First-principles data

compound & space group & system & theory & remark & only stable charge state [e] \\
\hline
rhombohedral barium titanium oxide & - & sodium at an interstitial site & r2SCAN with HSE06 band edges & a lower state may be missing; a further charge may be stable & 1 \\
indium(III) antimonide & - & bismuth substitutional on antimony & DFT-HSE06 & this method missed its lab check & 0.00 \\
α-GeSe & Pnma & Be on Ge's site & r2SCAN+rVV10 with HSE06 band edges & - & 0.00 \\
ordered AlSb$_{0.5}$As$_{0.5}$ & P$\bar{4}$m2, no. 115 & bismuth substitutional on arsenic, alloy with an ordered atomic arrangement & DFT-HSE06 & - & 0.00 \\
luzonite Ga$_{0.75}$Al$_{0.25}$As & - & boron substitutional on aluminum, alloy with an ordered atomic arrangement & DFT-HSE06 & - & 0.00 \\
ordered In$_{0.5}$Al$_{0.5}$P & P$\bar{4}$m2, no. 115 & scandium substitutional on aluminum & DD-RSH-CAM & - & 0.00 \\